DFT results

crystal  case  theory  remark  result
bixbyite yttrium(III) oxide  Sb substituting for Y (SbY), Y site in a shell of 6 O, mean radius 2.28 Å, charge states +1 and 0 with net moments of 1 μB and 0 μB respectively  HISS  one charge is never the lowest (negative U); such values missed their lab check  relaxation energy (charge +1, from the geometry of charge 0) 1.52 eV; Huang Rhys factor (charge +1, from the geometry of charge 0) 36; effective phonon energy (charge +1, along the +1/0 configuration coordinate) 38 meV; relaxation energy (charge 0, from the geometry of charge +1) 1.61 eV; Huang Rhys factor (charge 0, from the geometry of charge +1) 41; effective phonon energy (charge 0, along the +1/0 configuration coordinate) 35 meV
F-covered monoclinic ZrO$_{2}$(-111), 18.0 F atoms/nm²  ligand transfer F* + TiCl4 → Cl* + TiFCl3, which hands Cl to a top Zr atom (originally bonded to 5 F and 3 O; already with 1 Cl in place of as many F), 1.33 nm² supercell  HSE06-D3(BJ)//r²SCAN+rVV10  r2SCAN+rVV10 missed its lab check on barriers; the saddle may be that of another motion; the starting surface has a lower form; the surface is metastable, as it has a lower form  activation barrier (from the adsorbed state) 0.33 eV; transition-state energy (relative to the separated reactants) -0.35 eV; reverse barrier (from an intermediate) 0.18 eV